Computed values

Crystal, Case, Theory, Remark, "Average initial-state chemical shift in In 1s binding energy for the 3 sites that are 4-fold coordinated by oxygen, referenced to the mean over all indium sites [eV]", "Average initial-state chemical shift in In 1s binding energy for the 22 sites that are 5-fold coordinated by oxygen, referenced to the mean over all indium sites [eV]", "Average initial-state chemical shift in In 1s binding energy for the 23 sites that are 6-fold coordinated by oxygen, referenced to the mean over all indium sites [eV]"
amorphous In-Zn oxide (In:Zn = 2:1), "48 In atoms, defect-free, quenched sample 8", DFT-r2SCAN, not checked against measurements; a learned potential made the glass, 0.41, 0.04, -0.09